We ran r²SCAN on cubic La3Al5O12 (space group Ia-3d) (calculated at 600 K) and found that its cutoff frequency for 50% of the phonon heat transport is 55 cm⁻¹ and its cutoff frequency for 90% of the phonon heat transport is 160 cm⁻¹.
We ran r²SCAN on tetragonal MnFe4SiB2 (space group I4/mcm) (calculated at 600 K) and found that its cutoff frequency for 50% of the phonon heat transport is 106 cm⁻¹ and its cutoff frequency for 90% of the phonon heat transport is 227 cm⁻¹.
We ran r²SCAN on rhombohedral Mg2GaCr3S8 (space group R-3m) (calculated at 300 K) and found that its cutoff frequency for 50% of the phonon heat transport is 52 cm⁻¹ and its cutoff frequency for 90% of the phonon heat transport is 153 cm⁻¹.
We ran r2SCAN+U on trigonal BiFeSbO6 (space group P-3) (calculated at 300 K) and found that its cutoff frequency for 50% of the phonon heat transport is 50 cm⁻¹ and its cutoff frequency for 90% of the phonon heat transport is 174 cm⁻¹.